Cd2 Ir4 Mg1 Si1 in Amm2 / MACE-MPA-0 (machine-learned potential) (remark: doubtful: it relaxed to a cell whose proportions differ from the given one's by over 8%) / bulk modulus B_0: 168 GPa
Cd2ZnSeTe2 in Cm / Stillinger-Weber (force field) / bulk modulus B_0: 51 GPa
Ag1 Ge2 Hf1 in P4/nmm / PET-MAD-S 1.6 (machine-learned potential) / bulk modulus B_0: 117 GPa
Ga1 Ir2 Ti8 in C2/m / GGA-PBEsol / bulk modulus B_0: 155 GPa
Ca1 Sn2 in R-3m / PET-OMat-S (machine-learned potential) / bulk modulus B_0: 33 GPa
N1 Zr3 in R-3c / GGA-PBEsol / bulk modulus B_0: 142 GPa
Ag2 Al6 Co3 Ni1 in I4mm / MACE-MPA-0 (machine-learned potential) / bulk modulus B_0: 142 GPa
Cd2Be4Se5S in P1 / PET-OMAD-S (machine-learned potential) / bulk modulus B_0: 68 GPa
La4 N1 P2 Sb1 in Cmcm / MACE-MPA-0 (machine-learned potential) / bulk modulus B_0: 59 GPa
Mo10 Nb1 Ta1 W4 in P4/mmm / PET-OMAD-S (machine-learned potential) / bulk modulus B_0: 258 GPa
BaPdSeS in P21/m / optPBE-vdW / bulk modulus B_0: 38 GPa
N4 O1 S1 Ti4 in Cm / GGA-PBEsol / bulk modulus B_0: 63 GPa
Al4 Rh1 Ru3 in P4/mmm / MACE-MPA-0 (machine-learned potential) / bulk modulus B_0: 195 GPa
O12 Ta1 Y6 in R-3 / GGA-PBEsol / bulk modulus B_0: 161 GPa
Ca1 Cu1 P2 in Cmcm / GGA-PBEsol / bulk modulus B_0: 90 GPa
Mg4Pd3Au in R-3m / GGA-PBEsol / bulk modulus B_0: 102 GPa
Cd4 S1 Se2 Te1 in I-42m / GGA-PBEsol / bulk modulus B_0: 51 GPa
Ba1 La2 O6 Sn1 in P21/c / GGA-PBEsol / bulk modulus B_0: 103 GPa
SrCuNiF6 in C2 / GGA-PBEsol / bulk modulus B_0: 69 GPa
Bi2 Ca1 O6 Sr1 in R3 / PBEsol+D3 / bulk modulus B_0: 104 GPa
Co2 Fe2 Pd1 in I4/mmm / PET-OMat-S (machine-learned potential) / bulk modulus B_0: 169 GPa
Al3 Fe6 Hf1 Zr2 in Immm / GGA-PBEsol / bulk modulus B_0: 181 GPa
Fe8 Ga1 In3 Ni2 in Pm / PET-OMat-S (machine-learned potential) / bulk modulus B_0: 123 GPa
Cd1 Hg1 Te4 Zn2 in I-4 / SevenNet-l3i5 (machine-learned potential) / bulk modulus B_0: 39 GPa